formula, space group, lab value, functional, theoretical least direct gap [eV], density [g/cm³], energy above competing phases [meV/atom]
BeCl2 (beryllium dichloride), P-43n, "BeCl2 (α' (metastable, orthorhombic body-centred, SiS2 type), Ibam): density 1.899 g/cm³", r²SCAN0, 9.14, 1.70, 21